Calculated properties

Crystal & Space group & System & Method & Remark & Result \\
\hline
Ag4Cu & I4/m & (101) surface, 10.0 Å film & HSE12 & - & calculated band gap 0.00 eV \\
monoclinic Fr2Te3 & Cc, no. 9 & As atom occupying a Te lattice site (5-fold site), 1 in 18 & HSE06 & doubtful & calculated widest gap near the Fermi level 0.901 eV; calculated gap between filled and empty levels 0.901 eV \\